{"compound": "hydroxylated (101) surface of α-cristobalite SiO2, 4.9 OH nm⁻², all single silanols", "system": "reaction O-H* + SiH(NMe2)3 → O-Si(NMe2)3* + H2 (first ligand exchange), periodic surface cell, 1.63 nm²", "method": "r²SCAN+rVV10", "length of the new Si-O bond in the product [Å]": 1.64}